Computed values

SG4 run on Al₃RuSi₂Y₃ (space group P6̄2m) finished: bulk elastic modulus = 103 GPa
DFT (PBEsol) run on AlFe₃V₂ (space group P4/mmm) finished: bulk elastic modulus = 229 GPa
PET-MAD-S 1.6 (machine-learned potential) run on ordered NaMgP₀.₅Sb₀.₅ (space group P4mm) finished: bulk elastic modulus = 25 GPa
MACE-MPA-0 (machine-learned potential) run on Li3AlGa2O6 (space group C2/m) finished: bulk elastic modulus = 138 GPa
PET-OMAD-S (machine-learned potential) run on AlCo₃Ga₂ (space group P3̄m1) finished: bulk elastic modulus = 182 GPa
EAM (force field) run on TiTa2W3 (space group Amm2) finished: bulk elastic modulus = 215 GPa
PET-OMat-S (machine-learned potential) run on Fe2CoNiPd4P4 (space group I-42m) finished: bulk elastic modulus = 180 GPa
DFT (PBEsol) run on F₆Fr₂InNa (space group Fm3̄m) finished: bulk elastic modulus = 37 GPa
DFT (PBEsol) run on ordered CdS₀.₈Se₀.₂ (space group I4̄) finished: bulk elastic modulus = 59 GPa
PET-MAD-S 1.6 (machine-learned potential) run on MoSi₂V (space group Pmm2) (remark: doubtful: it relaxed to a cell whose proportions differ from the given one's by over 8%) finished: bulk elastic modulus = 184 GPa
PBEsol+D3(BJ)-ATM run on MgCuAgSiSe4 (space group I-4) finished: bulk elastic modulus = 68 GPa
PET-OMat-S (machine-learned potential) run on Co₃Mn₄Pt (space group Im3̄m) finished: bulk elastic modulus = 207 GPa
DFT (PBEsol) run on GaPdSrZn (space group R3m) finished: bulk elastic modulus = 59 GPa
PET-OMAD-S (machine-learned potential) run on BeNaP (space group P4/nmm) finished: bulk elastic modulus = 52 GPa
hybrid DFT (HSE06) run on ordered Ba₀.₅Ca₀.₅ZnIn (space group P3̄m1) finished: bulk elastic modulus = 38 GPa
DFT-LDA run on MgOSc₃ (space group Pm3̄m) finished: bulk elastic modulus = 99 GPa
PET-OMat-S (machine-learned potential) run on AuInN₂Ti₄ (space group P6̄m2) finished: bulk elastic modulus = 146 GPa
DFT (PBEsol) run on NbNi2 (space group Immm) finished: bulk elastic modulus = 218 GPa
DFT (PBEsol) run on In₄MgPd₂Sr (space group Immm) finished: bulk elastic modulus = 64 GPa
MACE-MPA-0 (machine-learned potential) run on Cl₆MgW (space group R3̄) finished: bulk elastic modulus = 20 GPa
DFT (PBEsol) run on CoF₆Mo (space group R3̄) (remark: not the ground state) finished: bulk elastic modulus = 27 GPa
DFT (PBEsol) run on Y3ScHf4Ag4 (space group Cm) finished: bulk elastic modulus = 84 GPa
EAM (force field) run on Co₃Fe₂Ni (space group P4mm) finished: bulk elastic modulus = 151 GPa
DFT (PBEsol) run on CuNb2O6 (space group P-1) (remark: not the ground state) finished: bulk elastic modulus = 106 GPa
HSEsol run on CHf₂Ti₂ (space group P3̄m1) finished: bulk elastic modulus = 137 GPa
DFT (PBEsol) run on Ba2H2O2ClBr (space group P3m1) finished: bulk elastic modulus = 32 GPa
DFT (PBEsol) run on GaGeTi₄ (space group P4/mmm) finished: bulk elastic modulus = 134 GPa
PET-OMAD-S+D3(BJ) (machine-learned potential) run on AuS₈Sc₅ (space group F4̄3m) finished: bulk elastic modulus = 81 GPa
PET-OMAD-S (machine-learned potential) run on BiLaRb₂S₂Te₂ (space group P2/m) finished: bulk elastic modulus = 28 GPa
DFT (PBEsol) run on CHf₂Mg (space group R3m) finished: bulk elastic modulus = 102 GPa
DFT (PBEsol) run on Sc2Pd2HgAu (space group Amm2) finished: bulk elastic modulus = 130 GPa
PET-OMAD-S (machine-learned potential) run on KLiO₂Zn (space group P3m1) finished: bulk elastic modulus = 72 GPa